{"formula": "elemental silicon", "sg": "Fd-3m", "case": "ordered substitutional alloy with N occupying 1/16 of the Si sites, cell formula Si15N, SG R3m, charge 0, shear plane (111), shear direction [11-2], other σij = 0", "xc": "r2SCAN", "remark": "the structure may change to another form before the highest stress; the cell distorts with no load, and only one orientation of that was followed", "length of the most stretched Si–Si bond at 37.6% shear strain [Å]": 2.519}
{"formula": "tantalum disilicide", "sg": "P6222", "case": "C40 phase, pure shear stress on the (0001) plane in the [-12-10] direction", "xc": "r2SCAN", "length of the most stretched Si–Si bond at 17.5% shear strain [Å]": 2.748, "length of the most stretched Si–Si bond at 20% shear strain [Å]": 2.785, "length of the most stretched Si–Si bond at 20.5% shear strain [Å]": 2.790, "length of the most stretched Si–Si bond at 21% shear strain [Å]": 2.792, "length of the most stretched Si–Si bond at 21.4% shear strain [Å]": 2.798, "length of the most stretched Si–Si bond at 21.9% shear strain [Å]": 2.787}